crystal	symmetry	case	functional	remark	result
InGaSeTe	-	2D sheet, bilayer, one layer rotated by 180°, Se directly above In	PBE+D3(BJ)	-	lattice constant a 4.039 Å; mean distance to the nearest neighbour 2.639 Å; height between the outermost atoms 13.65 Å; spacing of the two layers' centres 8.411 Å
YNiCo	Imma, no. 74	-	DFT-PBE	-	density of states within about 0.4 eV of the Fermi level 0.956 states/eV per atom; spin polarisation near the Fermi level -36.60 %; largest spin moment on one atom 0.901 μB
Fe4PdPtNi2	P4/mmm, no. 123	periodic 2/2 multilayer	DFT-PBEsol	-	volume 12.1 Å³/atom
CuGaSeS	I212121, no. 24	periodic 1/1 multilayer	BLYP	doubtful: it includes the strain energy of another functional's geometry	energy of formation -0.54 eV/atom
WTe2	-	2D sheet	DFT (LDA)	doubtful: it includes the strain energy of another functional's geometry	energy of formation -0.01 eV/atom
TiPtSiGe	Pm, no. 6	periodic 1/1 multilayer	LAK	-	density of states within about 0.4 eV of the Fermi level 0.373 states/eV per atom
InS	-	2D sheet, bilayer, 0° twist, S at the hollow site	DFT-HSE06	-	ionization energy 6.59 eV
SnPtS2SeTe	Pm, no. 6	periodic 2/2 multilayer	DFT-PBEsol	-	volume 23.2 Å³/atom